Calculated properties

* Cd4ZnSeTe4 in I-4m2, tetragonal, (100)-oriented surface, 6.7 Å film: DFT-HSE06 surface energy 0.27 J/m2
* intermetallic Ti8In in I4/mmm, tetragonal, (100)-oriented surface, 17.7 Å film: r2SCAN+D3(BJ)-ATM (remark: doubtful: it includes the strain energy of another functional's geometry) surface energy 2.50 J/m2
* InAlAsSb in R3m, rhombohedral, (11-20)-oriented surface, 4.3 Å film: DFT-r2SCAN surface energy 0.44 J/m2
* NaGaO2 (sodium gallate) in I-42d, tetragonal, (110)-oriented surface, 7.3 Å film: DFT-r2SCAN surface energy 1.25 J/m2
* BaSiSe3 in C2/m, monoclinic, (001)-oriented surface, 21.3 Å film: PET-OMAD-S (machine-learned potential) surface energy 0.11 J/m2
* chromium cobalt boride Cr2CoB2 in P4/mbm, tetragonal, (101)-oriented surface, 6.5 Å film: DFT-PBEsol (remark: doubtful) surface energy 3.98 J/m2
* intermetallic VFe2Pt3 in P4/mmm, tetragonal, (101)-oriented surface, 10.5 Å film: DFT-PBEsol surface energy 2.62 J/m2
* nickel zinc germanide Ni6Zn2Ge in P-62m, hexagonal, (10-10)-oriented surface, 5.9 Å film: PET-OMat-S (machine-learned potential) surface energy 1.70 J/m2
* Ga3Al2P4Sb in R3m, rhombohedral, (11-20)-oriented surface, 3.9 Å film: HISS (remark: doubtful: it includes the strain energy of another functional's geometry) surface energy 0.64 J/m2
* intermetallic Nb6MoCr in I4/mmm, tetragonal, (100)-oriented surface, 4.5 Å film: DFT-PBEsol surface energy 2.52 J/m2
* hafnium tantalum nitride HfTaN2 in P-3m1, trigonal, (10-10)-oriented surface, 7.7 Å film: PET-MAD-S 1.6 (machine-learned potential) surface energy 1.80 J/m2
* magnesium lead sulfide MgPbS2 in C2/m, monoclinic, (100)-oriented surface, 22.5 Å film: DFT-r2SCAN surface energy 0.19 J/m2
* orthorhombic silver indium selenide, (100)-oriented surface, 14.6 Å film: rev-vdW-DF2 (remark: doubtful: it includes the strain energy of another functional's geometry) surface energy 0.37 J/m2
* BaGaAlTe4 in P4/nbm, (100) surface, 8.4 Å film: DFT-PBEsol surface energy 0.23 J/m2
* intermetallic Ti2Nb5Mo in I4/mmm, tetragonal, (100)-oriented surface, 9.1 Å film: SOGGA (remark: doubtful: it includes the strain energy of another functional's geometry) surface energy 2.34 J/m2
* intermetallic NiAu4Zn3 in P4/mmm, tetragonal, (110)-oriented surface, 6.6 Å film: DFT-HSE06 (remark: doubtful: it includes the strain energy of another functional's geometry) surface energy 0.92 J/m2